compound  symmetry  system  theory  γ_surf [J/m²]
(110)-oriented VCoCuAl surface  P4mm, No. 99  5.9 Å film  PBE  1.80